Calculated properties

When TaNiTe5 [Cmcm, no. 63] is calculated with r²SCAN+SOC (remark: The undoped crystal's own electrons and holes change the coefficient by 10 μV/K or more up to 10²¹ per cm³ at 300 K, up to 10²¹ at 600 K and up to 10²¹ at 900 K, and the second set's often at heavier doping and lower temperature too. Those values, of which some even have their sign reversed, hang on the overlap, and on giving electrons and holes the same relaxation time. r2SCAN can close a real gap. HSE06 gives these bands no gap), the intrinsic conductivity normalised by the relaxation time τ at 300 K is 140 ×10¹⁸ per Ω m s, the intrinsic conductivity normalised by the relaxation time τ at 600 K is 140 ×10¹⁸ per Ω m s and the intrinsic conductivity normalised by the relaxation time τ at 900 K is 140 ×10¹⁸ per Ω m s.